* amorphous InGaZnO4 of low density (5.53 g/cm³), In atom (with a share of the trapped electrons; neighbours O at 2.08, 2.18 and 2.18 Å; nearest metal In at 2.87 Å; 2.18 Å from the defect) at an O vacancy (charge 0; the missing O was bonded to 3 In and 1 Ga; nearest metals In at 2.2 Å, Ga at 2.2 Å, In at 2.4 Å, In at 2.8 Å and In at 3.0 Å): r²SCAN ΔSCF (remark: not checked against measurements; a learned potential made the glass) core-level In 3d binding-energy shift (relative to its element's mean in the defect-free film) 0.56 eV